First-principles data

La₂RhSe (R-3m, No. 166), (11-20) surface, thickness t = 6.2 Å / HSE06 hybrid DFT / electron work function 2.97 eV